| crystal | symmetry | theory | result |
|---|---|---|---|
| GaCo2Fe8 | C2/m | DFT (r2SCAN) | average atomic basin volume of iron from Bader analysis 11.6 Å^3; average atomic basin volume of cobalt from Bader analysis 11.8 Å^3; average atomic basin volume of gallium from Bader analysis 13.3 Å^3 |
| AlGa3Au4Y2 | P-4m2 | DFT (r2SCAN) | average atomic basin volume of yttrium from Bader analysis 16.6 Å^3; average atomic basin volume of gold from Bader analysis 26.8 Å^3; average atomic basin volume of gallium from Bader analysis 15.5 Å^3; average atomic basin volume of aluminum from Bader analysis 8.5 Å^3 |
| AgY2Se | Cmcm | DFT (r2SCAN) | average atomic basin volume of yttrium from Bader analysis 17.1 Å^3; average atomic basin volume of silver from Bader analysis 31.9 Å^3; average atomic basin volume of selenium from Bader analysis 32.0 Å^3 |
| PdBa4Si3 | Pmm2 | DFT (r2SCAN) | average atomic basin volume of barium from Bader analysis 31.3 Å^3; average atomic basin volume of palladium from Bader analysis 32.6 Å^3; average atomic basin volume of silicon from Bader analysis 32.6 Å^3 |
| WO3 (tungsten trioxide) | Pm | DFT (r2SCAN) | average atomic basin volume of tungsten from Bader analysis 9.2 Å^3; average atomic basin volume of oxygen from Bader analysis 15.3 Å^3 |
| Ca2As | I4/mmm | r²SCAN+rVV10 | average atomic basin volume of calcium from Bader analysis 15.9 Å^3; average atomic basin volume of arsenic from Bader analysis 44.5 Å^3 |
| Nb3Zr | Immm | DFT (r2SCAN) | average atomic basin volume of zirconium from Bader analysis 16.4 Å^3; average atomic basin volume of niobium from Bader analysis 20.1 Å^3 |
| Co2Zr3Mg | P4/mmm | DFT (r2SCAN) | average atomic basin volume of magnesium from Bader analysis 8.9 Å^3; average atomic basin volume of zirconium from Bader analysis 20.7 Å^3; average atomic basin volume of cobalt from Bader analysis 19.9 Å^3 |
| AlLa3Ge3 | Imm2 | DFT (r2SCAN) | average atomic basin volume of lanthanum from Bader analysis 25.6 Å^3; average atomic basin volume of aluminum from Bader analysis 15.4 Å^3; average atomic basin volume of germanium from Bader analysis 29.4 Å^3 |
| CoYCa | C2/m | DFT (r2SCAN) | average atomic basin volume of calcium from Bader analysis 19.7 Å^3; average atomic basin volume of yttrium from Bader analysis 33.1 Å^3; average atomic basin volume of cobalt from Bader analysis 29.3 Å^3 |
| MnCo2O6 | Cmce | r²SCAN+U+rVV10 | average atomic basin volume of cobalt from Bader analysis 6.7 Å^3; average atomic basin volume of manganese from Bader analysis 6.7 Å^3; average atomic basin volume of oxygen from Bader analysis 12.0 Å^3 |
| C12H14N2O6P2Zn | P-1 | r²SCAN+rVV10 | average atomic basin volume of nitrogen from Bader analysis 12.9 Å^3; average atomic basin volume of hydrogen from Bader analysis 5.4 Å^3; average atomic basin volume of zinc from Bader analysis 10.0 Å^3; average atomic basin volume of carbon from Bader analysis 10.2 Å^3; average atomic basin volume of phosphorus from Bader analysis 3.4 Å^3; average atomic basin volume of oxygen from Bader analysis 16.8 Å^3 |